DFT results

Compound	Space group	System	Method	Ionisation energy [eV]
Rb2TiBr4I2	C2/m	(010) surface, 15.0 Å film	DFT-PBEsol	5.98